Calculated properties

r²SCAN+D3(BJ)-ATM run on (101) Au3TiMg2 surface (P4/mmm), 9.1-Å-thick slab (remark: doubtful: it includes the strain energy of another functional's geometry) finished: surface energy γ = 1.50 J/m2
r²SCAN run on (010) In2F3 surface (C2/m), 6.5-Å-thick slab finished: surface energy γ = 0.33 J/m2